Compound, Space group, Case, Theory, Remark, Surface energy [J/m²], measured
tetragonal ordered Sr0.5Ca0.5TiO3, I-42m, "(100) surface plane, 5.4 Å film", PBEsol, -, 0.92, -
tetragonal IrRu, P4/mmm, "(110) surface plane, 5.7 Å film", PET-OMat-S (machine-learned potential), -, 3.16, -
tetragonal SnTiSr2O6, I4/m, "(100) surface plane, 8.5 Å film", SevenNet-l3i5 (machine-learned potential), -, 0.99, -
cubic TlMgLi2, Fm-3m, "(110) surface plane, 9.4 Å film", optB86b-vdW, doubtful: it includes the strain energy of another functional's geometry, 0.68, -
M'-YTaO4, P2/c, "(010) surface, 11.1 Å film", LDA, doubtful: it includes the strain energy of another functional's geometry, 1.01, -
orthorhombic MoW2Si6, C222, "(001) surface plane, 19.9 Å film", PBEsol, doubtful: it includes the strain energy of another functional's geometry, 2.27, -
rock-salt ZrN, Fm-3m, "(001) surface, 4.6 Å film", WC, doubtful: it includes the strain energy of another functional's geometry, 1.67, -
orthorhombic Al3Ni2Co, Cmmm, "(010) surface plane, 6.1 Å film", EAM (force field), -, 1.28, -
orthorhombic ZnMnF2Cl2, Cmmm, "(100) surface plane, 13.6 Å film", PBEsol+U, doubtful: it includes the strain energy of another functional's geometry, 0.30, -
cubic SnLiMg, F-43m, "(110) surface plane, 6.7 Å film", AM05, -, 0.56, -
rhombohedral Ga (gallium), R-3m, "(0001) surface plane, 18.4 Å film", r2SCAN, -, 0.94, Ga (Cmce): mean surface energy 0.767 J/m² (283 to 293 K)
trigonal GaIn2As2Sb, P3m1, "(11-20) surface plane, 8.6 Å film", r2SCAN+D4, doubtful: it includes the strain energy of another functional's geometry, 0.52, -
trigonal VWN2, P-3m1, "(10-10) surface plane, 4.9 Å film", WC, doubtful: it includes the strain energy of another functional's geometry, 2.47, -
zinc-blende indium bismuthide, -, "(110) surface plane, 14.2 Å film", PBEsol, -, 0.33, -
NiCuAl, I4mm, "(110) surface, 8.2 Å film", PBEsol, -, 1.66, -
trigonal ordered Mg0.5Zn0.5O, P3m1, "(11-20) surface plane, 8.2 Å film", r2SCAN+rVV10, doubtful: it includes the strain energy of another functional's geometry, 1.43, -
Ni2Cu5, C2/m, "(100) surface, 7.9 Å film", EAM (force field), -, 2.55, -
orthorhombic VScB2, Pmn21, "(100) surface plane, 4.6 Å film", PBEsol, -, 2.74, -
HfZrO4, Pc, "(010) surface, 10.6 Å film", PBEsol, doubtful: it includes the strain energy of another functional's geometry, 1.60, -
trigonal AlGaInAs3, P3m1, "(11-20) surface plane, 4.1 Å film", PBE+D4, -, 0.65, -
B1 hafnium nitride, -, "(001) surface plane, 11.3 Å film", PBE, -, 1.46, -
AuAlS3, Cc, "(010) surface, 11.3 Å film", PBEsol, -, 0.48, -
monoclinic ordered TiSi0.5Ge0.5, C2/m, "(010) surface plane, 3.7 Å film", r2SCAN, -, 1.68, -
orthorhombic ZrHfCN, Pmn21, "(100) surface plane, 8.1 Å film", PBE, -, 2.69, -